Computed values

At the HSE06 level, V_In near the interface of Al2O3 with cation-terminated In0.5Ga0.5As(001) (at a depth of 0.3 Å in In0.5Ga0.5As from interface 2 with Al2O3, bottom In0.5Ga0.5As(001) face with cation termination, site with bonds to 2 As and 3 O) (remark: one site in one model; one charge is only metastable; includes a wider rearrangement of the stack; this method missed its lab check) shows a vertical level above valence band of In0.5Ga0.5As (charge -2 to -3) of 1.10 eV, a relaxation energy after the vertical transition (charge -2 to -3) of 0.30 eV, a vertical level above valence band of In0.5Ga0.5As (charge -3 to -2) of 0.47 eV, a relaxation energy after the vertical transition (charge -3 to -2) of 0.34 eV and a mass-weighted displacement ΔQ between the charge states (-2/-3) of 6.0 amu^½ Å.